Formula  System  Method  Remark  Result
gaseous AsH2Me  name: methylarsine  ωB97M-V without VV10//ωB97X-D3(BJ)  -  dipole moment 0.83 D
gaseous POBr  name: bromooxophosphorus  ωB97M-V without VV10//ωB97X-D3(BJ)  -  dipole moment 1.92 D
free pair of neutral phosphorus and zirconium atoms  lowest electronic state found, positive when Zr carries the partial positive charge  scalar-relativistic r2SCAN  -  dipole moment (1.1 Å apart) 1.79 D; dipole moment (1.2 Å apart) 2.05 D; dipole moment (1.3 Å apart) 2.10 D; dipole moment (1.4 Å apart) -0.56 D; dipole moment (1.5 Å apart) 0.48 D; dipole moment (1.6 Å apart) 1.66 D
gaseous Si(CH3)3(OSi(NH2)3)  -  ωB97X-D3(BJ)  -  dipole moment 0.87 D
gaseous CH3CH(CH3)CHC(CH3)CH3  -  PBE0-D3(BJ)  -  dipole moment 0.37 D; HOMO energy -6.64 eV; calculated HOMO-LUMO gap 6.46 eV; zero-point energy 506.0 kJ/mol; standard entropy at 298 K 386 J/(mol K)
gaseous Co(allyl)(CO)3  -  PBE0-D3(BJ)  -  dipole moment 2.04 D; HOMO energy -6.67 eV; calculated HOMO-LUMO gap 5.75 eV; zero-point energy 255.3 kJ/mol; standard entropy at 298 K 425 J/(mol K); harmonic wavenumber of the strongest infrared band 2111 cm-1
gaseous CuC5ClF6N2, the monomer of Cu3(C5ClF6N2)3 (C5ClF6N2 has SMILES FC(F)(F)c1n[n-]c(C(F)(F)F)c1Cl)  from the crystal with space group P-1, 2 formula units per primitive cell, an ordered model of a disordered crystal  rev-vdW-DF2  -  dipole moment 6.82 D
gaseous BH2  name: boron dihydride  ωB97M-V without VV10//ωB97X-D3(BJ)  -  dipole moment 0.50 D
gaseous YCp2(OiPr)  -  PBE0-D3(BJ)  -  dipole moment 0.18 D; HOMO energy -6.20 eV; calculated HOMO-LUMO gap 4.99 eV; zero-point energy 694.8 kJ/mol; standard entropy at 298 K 549 J/(mol K); harmonic wavenumber of the strongest infrared band 792 cm-1
gaseous Ta(C2H5)F4  -  ωB97X-D3(BJ)  -  dipole moment 2.03 D
gaseous RhBr(CO)2  name: bromodicarbonylrhodium  ωB97M-V without VV10//ωB97X-D3(BJ)  -  dipole moment 3.17 D
free pair of neutral fluorine and bromine atoms  lowest electronic state found, positive when Br carries the partial positive charge  scalar-relativistic r2SCAN  -  dipole moment (0.45 Å apart) -0.01 D; dipole moment (0.5 Å apart) 0.34 D; dipole moment (0.6 Å apart) -3.91 D; dipole moment (0.7 Å apart) -4.10 D; dipole moment (0.8 Å apart) -3.91 D; dipole moment (0.9 Å apart) -3.54 D
gaseous HN(CH3)2  -  PBE0-D3(BJ)  -  dipole moment 0.96 D; HOMO energy -6.40 eV; calculated HOMO-LUMO gap 6.26 eV; zero-point energy 243.0 kJ/mol; standard entropy at 298 K 271 J/(mol K)
gaseous AlMe2(hfac)  hfac: hexafluoroacetylacetonato  PBE0-D3(BJ)  -  dipole moment 1.20 D; HOMO energy -7.49 eV; calculated HOMO-LUMO gap 4.07 eV; zero-point energy 366.5 kJ/mol; standard entropy at 298 K 557 J/(mol K); harmonic wavenumber of the strongest infrared band 1247 cm-1
gaseous Bi(hmds)3  hmds: bis(trimethylsilyl)amido  PBE0-D3(BJ)  -  dipole moment 1.74 D; HOMO energy -6.33 eV; calculated HOMO-LUMO gap 5.49 eV; zero-point energy 1809.3 kJ/mol; standard entropy at 298 K 1101 J/(mol K); harmonic wavenumber of the strongest infrared band 871 cm-1
gaseous CaEt2  -  PBE0-D3(BJ)  -  dipole moment 4.50 D; HOMO energy -4.82 eV; calculated HOMO-LUMO gap 3.41 eV; zero-point energy 323.1 kJ/mol; standard entropy at 298 K 399 J/(mol K); harmonic wavenumber of the strongest infrared band 461 cm-1
gaseous RhBr3  name: rhodium tribromide  ωB97M-V without VV10//ωB97X-D3(BJ)  a ground state's spin is unsure  dipole moment 2.05 D
gaseous Al(C2H5)3  -  ωB97X-D3(BJ)  -  dipole moment 0.00 D
gaseous VO(OH)3  -  PBE0-D3(BJ)  -  dipole moment 1.60 D; HOMO energy -9.21 eV; calculated HOMO-LUMO gap 6.94 eV; zero-point energy 116.8 kJ/mol; standard entropy at 298 K 327 J/(mol K); harmonic wavenumber of the strongest infrared band 3908 cm-1
gaseous CoCp(NH3)  name: ammine(cyclopentadienyl)cobalt  ωB97M-V without VV10//ωB97X-D3(BJ)  -  dipole moment 6.30 D
gaseous IrHCpCl(CO)  -  ωB97X-D3(BJ)  -  dipole moment 5.84 D
gaseous CoH(SiHCl2)Cp(CO)  -  ωB97X-D3(BJ)  -  dipole moment 4.25 D
gaseous Ru(CO)4(N2)  name: tetracarbonyl(dinitrogen)ruthenium  ωB97M-V without VV10//ωB97X-D3(BJ)  -  dipole moment 1.38 D
gaseous GeBrI2  name: bromodiiodogermyl radical  ωB97M-V without VV10//ωB97X-D3(BJ)  -  dipole moment 0.84 D